DFT results

crystal, space group, method, phonon-induced electrical resistivity parallel to the basal plane at 300 K [μΩ·cm], 300 K lattice-scattering resistivity along c [μΩ·cm], electron-phonon mass enhancement parameter λ, 300 K electron mean free path [nm]
trigonal MoTa2W3, "P-3m1, no. 164", DFT-r2SCAN, 4.338, 4.195, 0.193, 22.45